Computed values

Compound; Space group; System; Theory; Remark; Result
F diffusion in fcc Al (bulk); -; -; RPBE; the same calculation in r2SCAN missed its lab check; "F_Al–V_Al pair migration barrier 0.87 eV; migration barrier of the interstitial F 0.43 eV"
amorphous InGaZnO4 of low density (5.53 g/cm³); -; "H atom (neighbours Ga at 1.67 Å (which has 3 O), Zn at 1.77 Å (3 O); nearest O at 2.67 and 2.73 Å) at an O vacancy holding one H (charge +1; as H on metal; the missing O was bonded to 2 In, 1 Ga and 1 Zn; nearest metals Ga at 1.7 Å, Zn at 2.0 Å, In at 2.6 Å, In at 2.9 Å and Ga at 3.2 Å)"; r2SCAN meta-GGA; "such values missed their lab check, which had only other elements; a learned potential made the glass"; "²H quadrupolar coupling constant (C_Q) 0.075 MHz; EFG tensor asymmetry 0.07"
diamond cubic Si; Fd-3m, no. 227; tantalum in an interstitial position, in its lowest form at each charge; DD-r2SCAN; -; one third of the trace of the isotropic elastic dipole tensor, Tr(P)/3, in the -1 charge state with the Fermi energy at the valence-band edge (positive if the defect expands the lattice) 2.4 eV
bare (110)-oriented tungsten surface; -; Cl atom (bonded to 3 W of the surface) of reacted AlMe2Cl (split into C2H6Al (on W) and Cl (on W)), coverage 0.88 per nm²; r2SCAN on r2SCAN+rVV10 geometries; other products may be lower; "ground-state Bader charge of Cl -0.65 e; net Bader charge of the core-ionized chlorine atom, core-hole charge included -0.14 e; increase in the adsorbate's Bader electron population with the core hole (an overestimate of the charge transfer) 0.54"
m-HfO2(-111) surface with mixed hydroxylation, 2.3 bridging and 2.3 terminal OH per nm²; -; reaction O-H* + Mo(NtBu)2(NMe2)2 → O-Mo(NtBu)2(NMe2)* + HNMe2 (first ligand exchange), 1.31 nm² cell; rev-vdW-DF2//r2SCAN+rVV10; "r2SCAN+rVV10 missed its lab check on barriers; no saddle was found; the barrier from the intact adsorbed state is unknown"; overall reaction barrier, maximum energy rise from any state to a subsequent state, including product desorption 0.77 eV
4H-SiC; -; manganese in an interstitial position; HSE06 hybrid DFT; "a lower state may be missing; less sure for a partly filled d or f shell; a charge may not be stable; the host's gap may be too narrow; this method missed its lab check"; "(0/+) CTL above the VBM 2.56 eV; (0/+) CTL below the CBM 0.58 eV; (−/0) CTL above the VBM 2.74 eV; (−/0) CTL below the CBM 0.40 eV"
MFM capacitor at 0 V (ferroelectric: Pca21 HfO2 (001), both electrodes: Si-terminated MoSi2 (001)); -; 8 cation planes thick, tetragonal MoSi2 strained to fit the film, abrupt single-domain model, polarization counted from cubic fluorite; LDA on r2SCAN+rVV10 geometries; the same calculation in HSE06 missed its lab check; "electron barrier height for polarization directed away from the interface 1.56 eV; Φn (P pointing toward the interface) 2.17 eV; p-type Schottky barrier with polarisation pointing away from the interface 2.81 eV; φBp at the interface where P points from the film into the electrode 2.19 eV"
amorphous Ga-Zn oxide (Ga:Zn = 1:5); -; "Zn atom (bonded to 4 O; 3.71 Å from the defect) at interstitial H (charge +1; as a hydroxyl; nearest metals Ga at 2.3 Å, Zn at 2.6 Å, Ga at 2.7 Å, Zn at 2.9 Å and Zn at 3.1 Å)"; r2SCAN meta-GGA; "not checked against measurements; a learned potential made the glass; without the cell's charged background, about 0.2 eV higher per unit of positive charge; with the core hole its sign may differ"; "Zn 1s XPS binding energy shift (initial-state approximation) referenced to the mean of all Zn sites in the defect-free film -0.16 eV; Zn 1s binding energy shift without final-state effects, relative to the same atom in the absence of the defect -0.07 eV"